First-principles data

r2SCAN+U predicts that Rb₃CuHg₂F₉ [C2/m] has a nearest neighbours (Cu–F) of 1.93 Å, a nearest neighbours (Hg–F) of 2.20 Å and a nearest neighbours (Rb–F) of 2.83 Å.